Computed values

amorphous mixed oxide of indium, gallium and zinc in the atomic proportions 4:1:1, O atom (bonded to 4 In at 2.05 to 2.25 Å), quenched, defect-free, sample ID 4 by r2SCAN with semicore states (remark: such values missed their lab check; a learned potential made the glass) → ¹⁷O C_Q -2.05 MHz
glassy Ga2O3, O atom (bonded to 3 Ga; 3.85 Å from the defect) at interstitial H (charge -1; as a hydroxyl; nearest metals Ga at 2.6 Å, Ga at 2.6 Å, Ga at 2.8 Å, Ga at 2.8 Å and Ga at 2.9 Å) by HSE06 on r2SCAN geometries (remark: such values missed their lab check; a learned potential made the glass; metals trap two of the electrons, and in HSE06 such forms are almost never as stable as charge +1) → ¹⁷O C_Q 6.36 MHz